compound, system, theory, remark, mean bond length of N bound to 4 cations (at the surface) [Å], mean Bader charge of N bound to 4 cations (at the surface) [e], mean bond length of NH2 bound to 2 cations (at the surface) [Å], mean Bader charge of NH2 bound to 2 cations (at the surface) [e]
a free-standing (001) film of 6 cation layers cut from β (C2/m) Ga2O3, "indexed on a 12.2 × 3.0 × 5.8 Å cell, 2×1 cell, with 2 × (O replaced by NH) on each face per 37 Å² cell", r2SCAN+rVV10, not checked against measurements, 1.97, -1.57, 2.01, -0.45